Calculated properties

| formula | system | functional | remark | result |
|---|---|---|---|---|
| amorphous mixed oxide of indium, gallium and zinc in the atomic proportions 5:1:3 | Ga atom (neighbours O at 1.80, 1.85, 1.87 and 1.89 Å; nearest metal Ga at 3.25 Å; 2.45 Å from the defect) at interstitial H (charge +1; as a hydroxyl; nearest metals In at 2.5 Å, Ga at 2.5 Å, Zn at 2.9 Å, In at 2.9 Å and In at 3.1 Å) | LAK on r²SCAN geometries | such values missed their lab check; a learned potential made the glass; includes a lasting rearrangement of the glass | C_Q(⁷¹Ga) -15.5 MHz; electric field gradient asymmetry parameter 0.65 |
| amorphous In-Ga oxide (In:Ga = 2:1) | Ga atom (bonded to 4 O; to 5 O without the defect; 2.92 Å from the defect) at interstitial H (charge +1; as a hydroxyl; nearest metals In at 2.5 Å, In at 2.6 Å, In at 2.8 Å, Ga at 2.9 Å and In at 3.0 Å) | LAK on r²SCAN geometries | such values missed their lab check; a learned potential made the glass; includes a lasting rearrangement of the glass | C_Q(⁷¹Ga) -17.5 MHz |
| amorphous mixed oxide of indium, gallium and zinc in the atomic proportions 3:1:2 | Ga atom (bonded to 4 O; 3.73 Å from the defect) at interstitial H (charge -1; as H on metal; nearest metals Ga at 1.7 Å, In at 1.9 Å, In at 2.3 Å, Zn at 3.2 Å and Ga at 3.5 Å) | LAK on r²SCAN geometries | such values missed their lab check; a learned potential made the glass; usually not the lowest form at this charge; the sign means little, as η is near 1 | C_Q(⁷¹Ga) 8.1 MHz |
| amorphous mixed oxide of indium, gallium and zinc in the atomic proportions 3:1:1 | Ga atom (bonded to 4 O; 2.87 Å from the defect) at interstitial H (charge -1; as H on metal; nearest metals In at 1.9 Å, In at 2.0 Å, Zn at 2.7 Å, Ga at 2.9 Å and In at 3.4 Å) | HSE06 on r²SCAN geometries | such values missed their lab check; a learned potential made the glass; usually not the lowest form at this charge | C_Q(⁷¹Ga) -20.5 MHz |
| amorphous GaZnO_x (Ga/Zn = 1/2) | Ga atom (bonded to 4 O at 1.81 to 1.86 Å), no defects, quench #3 | r²SCAN with semicore states | such values missed their lab check; a learned potential made the glass | C_Q(⁷¹Ga) -14.8 MHz |
| amorphous InGaO_x (In/Ga = 1/5) | Ga atom (bonded to 4 O at 1.80 to 1.91 Å), no defects, quench #4 | r²SCAN with semicore states | such values missed their lab check; a learned potential made the glass | C_Q(⁷¹Ga) -18.3 MHz |
| amorphous mixed oxide of indium, gallium and zinc in the atomic proportions 1:2:1 | Ga atom (bonded to 5 O; 3.49 Å from the defect) at interstitial H (charge +1; as a hydroxyl; nearest metals Zn at 2.4 Å, Ga at 2.5 Å, In at 2.7 Å, Zn at 2.8 Å and Zn at 2.9 Å) | r2SCAN meta-GGA | such values missed their lab check; a learned potential made the glass; the sign means little, as η is near 1 | C_Q(⁷¹Ga) -13.7 MHz; electric field gradient asymmetry parameter 0.91 |
| amorphous GaZnO_x (Ga/Zn = 2/1) | Ga atom (bonded to 4 O; 3.60 Å from the defect) at an O vacancy holding one H (charge -1; as H on metal; the missing O was bonded to 3 Ga; nearest metals Ga at 1.5 Å, Ga at 1.7 Å, Ga at 2.1 Å, Zn at 3.6 Å and Ga at 3.6 Å) | HSE06 on r²SCAN geometries | such values missed their lab check; a learned potential made the glass; metals trap two of the electrons | C_Q(⁷¹Ga) -12.2 MHz |
| amorphous InGaO_x (In/Ga = 1/2) | Ga atom (bonded to 4 O; 3.83 Å from the defect) at an O vacancy (charge +2; the missing O was bonded to 3 Ga; nearest metals Ga at 2.0 Å, Ga at 2.1 Å, Ga at 2.2 Å, In at 3.2 Å and Ga at 3.7 Å) | r2SCAN meta-GGA | such values missed their lab check; a learned potential made the glass; includes a lasting rearrangement of the glass | C_Q(⁷¹Ga) -15.5 MHz; electric field gradient asymmetry parameter 0.65 |
| amorphous In-Ga-Zn oxide (In:Ga:Zn = 3:2:1) | Ga atom (bonded to 4 O; 3.48 Å from the defect) at an O vacancy holding one H (charge -1; as H on metal; the missing O was bonded to 4 In; nearest metals In at 1.9 Å, In at 2.1 Å, In at 2.4 Å, In at 2.9 Å and Ga at 3.5 Å) | HSE06 on r²SCAN geometries | such values missed their lab check; a learned potential made the glass; it may ionize in a larger cell; metals trap two of the electrons, and in HSE06 such forms are almost never as stable as charge +1 | C_Q(⁷¹Ga) 22.7 MHz |
| amorphous In-Ga-Zn oxide (In:Ga:Zn = 10:1:1) | Ga atom (bonded to 4 O at 1.85 to 1.91 Å), defect-free, quenched sample 6 | LAK on r²SCAN geometries | such values missed their lab check; a learned potential made the glass | C_Q(⁷¹Ga) 18.0 MHz |
| amorphous In-Ga oxide (In:Ga = 1:1) | Ga atom (bonded to 6 O at 1.93 to 2.34 Å), defect-free, quenched sample 6 | r²SCAN with semicore states | such values missed their lab check; a learned potential made the glass | C_Q(⁷¹Ga) 19.0 MHz |
| amorphous GaZnO_x (Ga/Zn = 5/1) | Ga atom (bonded to 4 O; 3.14 Å from the defect) at an O vacancy (charge 0; the missing O was bonded to 3 Ga; nearest metals Ga at 1.5 Å, Ga at 1.6 Å, Ga at 2.2 Å, Ga at 3.1 Å and Zn at 3.5 Å) | LAK on r²SCAN geometries | such values missed their lab check; a learned potential made the glass | C_Q(⁷¹Ga) 9.6 MHz |
| amorphous mixed oxide of indium, gallium and zinc in the atomic proportions 1:3:2 | Ga atom (bonded to 6 O; 3.89 Å from the defect) at interstitial H (charge +1; as a hydroxyl; nearest metals Zn at 2.3 Å, In at 2.6 Å, Ga at 2.8 Å, Zn at 2.9 Å and Ga at 2.9 Å) | HSE06 on r²SCAN geometries | such values missed their lab check; a learned potential made the glass; includes a lasting rearrangement of the glass | C_Q(⁷¹Ga) 20.6 MHz |
| Ga<sub>2</sub>O<sub>3</sub> with an amorphous structure | Ga atom (neighbours O at 1.85, 1.87, 1.90 and 1.95 Å; nearest metal Ga at 2.85 Å; 2.15 Å from the defect) at an O vacancy (charge +2; the missing O was bonded to 3 Ga; nearest metals Ga at 2.1 Å, Ga at 2.1 Å, Ga at 2.2 Å, Ga at 3.1 Å and Ga at 3.1 Å) | r2SCAN meta-GGA | such values missed their lab check; a learned potential made the glass | C_Q(⁷¹Ga) 24.8 MHz; electric field gradient asymmetry parameter 0.25 |
| amorphous In-Ga oxide (In:Ga = 3:1) | Ga atom (bonded to 5 O at 1.85 to 2.17 Å), defect-free, quenched sample 8 | LAK on r²SCAN geometries | such values missed their lab check; a learned potential made the glass; the sign means little, as η is near 1 | C_Q(⁷¹Ga) 14.1 MHz |